DFT results

According to HSE06 on r²SCAN geometries, an In atom (bonded to 5 O; to 6 O without the defect; 3.89 Å from the defect) at an O vacancy holding one H (charge +1; as H on metal; the missing O was bonded to 3 In and 1 Ga; nearest metals In at 2.1 Å, In at 2.4 Å, In at 2.5 Å, Ga at 3.2 Å and Ga at 3.4 Å) in amorphous ternary oxide containing indium and gallium in a mole ratio of 3 to 1 (remark: such values missed their lab check, which had only other elements; a learned potential made the glass; includes a lasting rearrangement of the glass) has a ¹¹⁵In NQCC (C_Q) of -135 MHz. At the transition-state theory on ωB97M-V//r²SCAN+rVV10 level, the reaction O-H* + Si(OEt)4 → O-Si(OEt)3* + EtOH (first ligand exchange) on α-cristobalite SiO2(101) with 4.9 single silanols per nm² (1.63 nm² cell) (remark: r2SCAN+rVV10 missed its lab check on barriers) shows a common logarithm of the rate constant in s⁻¹ for the adsorbed reactant to cross the barrier at 100 °C of -4.8, a common logarithm of the rate constant in s⁻¹ for the adsorbed reactant to cross the barrier at 200 °C of -1.1, a common logarithm of the rate constant in s⁻¹ for the adsorbed reactant to cross the barrier at 300 °C of 1.2 and a common logarithm of the rate constant in s⁻¹ for the adsorbed reactant to cross the barrier at 400 °C of 2.9. At the PBE0-D3(BJ)/SMD//B3LYP-D4 with no outer waters level, the aqueous conversion of [Ni(C2H4NO2)(OH)(H2O)3] (octahedral, triplet, ligand bound by 1 amine N and 1 carboxyl O) to [Ni(C2H4NO2)(OH)(H2O)2] (square pyramidal, triplet, ligand bound by 1 amine N and 1 carboxyl O) (balanced by liquid water; ligand, in any protonation state: glycinate) (remark: not checked against measurements) shows a standard Gibbs energy change (ΔG°, 25 °C) of 3.3 kJ/mol. At the r²SCAN+rVV10 level, a vacuum-separated ZrO2 (011) slab containing 7 cation layers and constructed from the monoclinic structure (space group P21/c) (no adsorbates) (remark: not checked against measurements) shows an average bond length of 2-fold coordinated O at the surface with the higher vacuum level of 2.00 angstrom, a mean net atomic charge from Bader analysis for oxygen bonded to 2 cations at the surface with the higher vacuum energy level of -1.25 e, an average bond length of 3-fold coordinated O at the surface with the higher vacuum level of 2.21 angstrom and a mean net atomic charge from Bader analysis for oxygen bonded to 3 cations at the surface with the higher vacuum energy level of -1.33 e. According to ωB97M-V//ωB97X-D3(BJ), the gas-phase dissociation GaH2(NiPr2)⁻ → GaH(NiPr2)⁻ + H (remark: not checked against measurements; the ion is at best metastable) has a dissociation energy (T = 0 K) of 2.02 eV. At the PBEsol level, the 180° polarization domain wall on (10-10) in wurtzite-structure CdS (zigzag inversion domain boundary IDB*) (remark: not checked against measurements) shows a domain-wall energy of 103.1 mJ/m², a Peierls energy barrier for one-step translation of the whole domain wall of 184.7 mJ/m² and a ΔP (across the wall) of 106.8 μC/cm2. According to r²SCAN+rVV10, the etch step CHF3(g) → CHF2 (on 3 Mo) + F (on 3 Mo) (CHF3 breaking its C-F bond) on bare Mo(110) surface (periodic surface cell, 1.12 nm² in area) has a ZPE(TS) − ZPE(adsorbed state) of -0.10 eV, a ZPE(TS) − ZPE(separated reactants) of -0.09 eV, a ZPE correction to the adsorption energy before reaction of 0.01 eV and a ZPE(product) − ZPE(separated reactants) of -0.10 eV. According to PW6B95-D3(BJ)//ωB97X-D3(BJ), an intermediate of the gas-phase ligand exchange Hf(N(CH3)2)4 + BH3 → HfH(N(CH3)2)3 + BH2N(CH3)2 (S = 0, new bonds formed and old bonds not yet broken) (remark: not checked against measurements) has a H_rel (298 K, separated reactants as zero) of -219.6 kJ/mol. At the PBEsol ΔSCF on r²SCAN+rVV10 geometries level, an N atom (bonded to 2 H, and to 2 Ru of the surface) of intact adsorbed NH2 on pristine Ru(0001) (0.99 nm⁻² coverage) (remark: not checked against measurements) shows a work-function-corrected N 1s binding energy shift vs. N with 3 bonded H neighbours in NH3 vapour (Φ of the adsorbate-free surface added) of -2.21 eV. At the rev-vdW-DF2 level, isolated Cs atom on defective free-standing ML 1H-TaS2 (one V_S, upper S sublayer) (relaxed adsorption configuration, approached from below) (remark: the same calculation in r2SCAN+rVV10 missed its lab check) shows an out-of-plane position relative to the sheet center plane of -4.12 angstrom. According to ωB97M-V//ωB97X-D3(BJ), gaseous OsS3 (name: osmium trisulfide) has a S 3p character of the added electron's orbital in the geometry-optimised anion of 56 %, an Os 5d character of the added electron's orbital in the geometry-optimised anion of 43 % and a r_rms (added-electron orbital, anion at its optimized geometry) of 2.0 angstrom. At the PBEsol level, rutile-type TiO2 with 1 substitutional Zn on the Ti sublattice and 1 vacancy on the O sublattice per 12-formula-unit cell (most stable configuration found, fully relaxed, Pm symmetry, ideal rutile axes, a ≤ b) (remark: the same calculation in r2SCAN+rVV10 missed its lab check; the cell is polar, so this may be a frozen ferroelectric's response; undoped rutile TiO2 comes out much too soft) shows an ω_soft (E ∥ a) of 77 cm-1, a soft-mode wavenumber along b of 77 cm-1, a soft phonon frequency for polarization along c of 33 cm-1, an a-axis soft-mode contribution normalized to the a-axis ionic dielectric constant of 0.16, a soft-mode fraction of the ionic dielectric tensor component ε_ion,bb of 0.16 and a relative contribution of the soft mode to the lattice dielectric constant along c of 0.45.